Task: estimate the r²SCAN molecular dynamics result for one impact of a neutral 25 eV F atom on (100)-oriented Si slab with a 2×1 reconstruction and every dimer atom singly terminated by Cl (incident along the normal, aimed at a point 0.1 Å from the highest Si atom, on a line that passes 0.75 Å from Cl 1.9 Å above the top and 0.10 Å from Si at the top, slab at 0 K) (remark: not checked against measurements; one trajectory, not a mean).
Answer: relaxed depth of the F that stays (below the host's highest atom, negative above it) -1.4 Å, number of the slab's bonds left broken (between the atoms that remain, after relaxing) 2 and number of new bonds in the slab (between the atoms that remain, after relaxing) 2